Computed values

reaction Ni(tmeda)Cl2(g) + 2 Zn(C2H5)2(g) → Ni(s) + 2 Zn(C2H5)Cl(g) + 3/2 C2H4(g) + 1/2 C2H6(g) + 2 C2H2(g) + 2 HCN(g) + 11/2 H2(g), tmeda: tetramethylethylenediamine by ωB97M(2) with measured sublimation enthalpies (remark: the same calculation in ωB97M-V missed its lab check) => 298 K reaction enthalpy 8.24 eV